Computed values

Compound & Space group & Functional & Remark & ΔH_f [eV atom⁻¹] \\
\hline
CaCo2Ge2 & I4/mmm, No. 139 & SCAN & doubtful: it includes the strain energy of another functional's geometry & -0.47 \\
HfCrTaN3 & P3m1, No. 156 & PET-OMat-S (machine-learned potential) & - & -1.07 \\
Ta2NbCN2 & Cm, No. 8 & SCAN & doubtful: it includes the strain energy of another functional's geometry & -0.99 \\
GaAl5 & C2/m, No. 12 & optB88-vdW & doubtful: it includes the strain energy of another functional's geometry & 0.03 \\
HfTi4V2N7 & R3m, No. 160 & PBEsol & doubtful: it includes the strain energy of another functional's geometry & -1.93 \\
Ti7NiSi8 & Cm, No. 8 & SCAN & doubtful: it includes the strain energy of another functional's geometry & -0.63 \\
PtNi3Si8 & Cmmm, No. 65 & r2SCAN & - & -0.35 \\
Sb2BiClI2 & Pmc21, No. 26 & PBE+D3(BJ) & - & -0.38 \\